First-principles data

transition-state theory on rev-vdW-DF2//r2SCAN+rVV10 run on clean (100) surface of TiN, reaction [C6H6N]* + Mo(PhEt)2 → [C6H6N]Mo(PhEt)* + PhEt (Mo(PhEt)2 = bis(ethylbenzene)molybdenum) at a full inhibitor layer of aniline (bound by aniline → C6H6N* + ½ H2; 4.5 per nm²), less one molecule per cell,, supercell area 1.78 nm², p_gas = 10 Pa (remark: not checked against measurements; a higher saddle may lie on the way; a structure isn't fully relaxed; no saddle was found; the products lie above the transition state; with estimated vibrations) finished: log10 of the reaction probability per collision (250 °C) = -12.8